Computed values

crystal, case, functional, remark, result
monoclinic (P21/c) HfO2 with C on 3.12% of the cation sites, "stress-free, one quasi-random Hf31CO64 cell", GGA-PBEsol, -, mean static permittivity (at fixed strain) 17.5; lowest principal static permittivity (at fixed strain) 15.0; middle principal static permittivity (at fixed strain) 18.2; highest principal static permittivity (at fixed strain) 19.4
Pca21-phase Hf0.5Zr0.5O2 doped with 3.12% Y and 3.12% Sc (cation-site basis) and containing 1.56% compensating O vacancies (O-site basis), "zero stress, one Hf15Zr15YScO63 special quasirandom structure (SQS)", HSE, -, mean static permittivity (at fixed strain) 22.4; static permittivity along the long axis a (at fixed strain) 19.5; static permittivity along b (at fixed strain) 23.7; static permittivity along the polar axis c (at fixed strain) 24.1
HfO2 (polar orthorhombic Pca2₁) doped with Nd on 6.25% of the cation sublattice and charge-balanced by vacancies on 1.56% of O sites, "(001) layer biaxially strained by +2%, one Hf30Nd2O63 quasirandom cell, no configurational averaging", r²SCAN, not checked against measurements, mean static permittivity (at fixed strain) 25.4; static permittivity normal to the film (at fixed strain) 26.6; mean optical permittivity 4.65; static permittivity along the long axis a (at fixed strain) 20.9; static permittivity along b (at fixed strain) 28.6; static permittivity along the polar axis c (at fixed strain) 26.6
perovskite SrTiO3 with 1 La for Sr and 1 Al for Ti in 4 formula units, "lowest arrangement found, (111) film at 0% biaxial strain, space group P1, pseudocubic axes a ≤ b ≤ c, single domain at 0 K and fixed strain", GGA-PBEsol, "the same calculation in r2SCAN+rVV10 missed its lab check; functionals disagree on how polar it is; for one orientation of the dopants; the cell is polar, so this may be a frozen ferroelectric's response; omits the quantum motion that keeps real SrTiO3 non-polar", mean static permittivity 114; static permittivity normal to the film 101; static permittivity along a 107; static permittivity along b 168; static permittivity along c 66.0